We ran HSE06 hybrid DFT on Ga$_3$ScN$_4$ [P6$_3$mc] and found that its volume is 12.1 Å^3/atom.